Within RPA@r²SCAN, tetragonal Ta₂RhAu in P4/mmm is found to have an enthalpy of mixing ΔH_mix from the P4/mmm end members TaRh and TaAu of -29.29 meV atom⁻¹.